formula  symmetry  system  functional  remark  computed VBM–CBM gap [eV]  experimental value
Ga5PAs2Sb2  R3m  -  HSE12s+SOC  doubtful: so small a gap may close between the k-points  0.05  -
Pd3W  I4/mmm, no. 139  -1% uniaxial deformation along [110]  HISS  -  0.00  -
RuMo2TiN2  Imm2, no. 44  -  DFT (PBEsol)  -  0.00  -
CaCoOS  Cmc21  -  PBEsol+U  -  1.62  -
Mo3Ta2  Fmmm, no. 69  -  HSEsol  -  0.00  -
BeLi2GeSe4  I-4, no. 82  -  WC  -  1.88  -
InCa4  I4/m, no. 87  -  HSE06 hybrid DFT  -  0.00  -
zinc blende aluminum antimonide  -  (001) in-plane biaxial strain of -3.6%, no out-of-plane cell relaxation  DD-RSH-CAM  -  1.45  unstrained AlSb (sphalerite, F-43m): band gap = 1.6 eV (298 K)
Au2ScSi2  I4/mmm, no. 139  -  HISS  -  0.00  -
Ba4Hf3PbO12  P4/mmm  -  HSE06 hybrid DFT  -  2.09  -
Al2Rh2Y  Fmmm, no. 69  -  HISS  -  0.00  -
Hf2Ba3O7  I4/mmm, no. 139  -  evGW0@r²SCAN  -  5.03  -
sodium azide (NaN3)  R-3m, no. 166  -  DD-r²SCANH  -  7.86  -
HZO (HfZrO4)  P-4m2, no. 115  -  HSE06 hybrid DFT  -  5.97  -
AuGeAs2  C2/m  at 10 GPa  HSE06 hybrid DFT  -  0.00  -
In4GaP2As3  I-4m2, no. 119  -  HSE06 hybrid DFT  -  0.82  -
BiLiRb2  Cmcm, no. 63  +2% isotropic strain within the (001) plane  vdW-DF-C09  doubtful: the k-points may have missed a band edge, or a crossing of bands  0.38  -
Rh4Ta3Hf  Cm, no. 8  +1.6% isotropic strain within the (001) plane  HSE06 hybrid DFT  -  0.00  -
HfTi3Si2C6  P3m1  +1.5% biaxial strain in the (0001) plane  DD-PBE0  -  1.30  -
SnTi2LaC  P4/mmm, no. 123  -  SCAN+rVV10  -  0.00  -
Cu2Pd  C2/m, no. 12  +1.2% uniaxial deformation along [100]  HSE06 hybrid DFT  -  0.00  -
BiCuNa2  Cmcm, no. 63  -  r2SCAN meta-GGA  -  0.65  -
Li4K2PSb  Pmm2, no. 25  -  DFT (PBEsol)  -  0.75  -
Al3NPSb  P3m1, no. 156  fixed Ga3NPSb cell  WC  -  0.00  -
InAgMgSi  Cm, no. 8  -  r2SCAN meta-GGA  -  0.00  -
Zn2Cd2Mg2TeSe5  Pm, no. 6  -  DFT (PBEsol)  -  0.77  -
BaAlSnH  P3m1  on the lattice of SrAlSnH  HSE06 hybrid DFT  -  1.17  -
Al6InP7  Imm2, no. 44  -  HSE06 hybrid DFT  -  2.03  -
Al3PAsSb  Cm  +2.25% shear strain between [010] and [001]  TPSSh  -  1.22  -
AlCr2B  P63/mmc, no. 194  +1.6% uniaxial deformation along [11-20]  HSE06 hybrid DFT  -  0.00  -
Al3GaP2Sb2  R3m, no. 160  -  r²SCAN+SOC  -  0.00  -
B3N2As  I-4m2, no. 119  -  GLLB-SC  -  1.43  -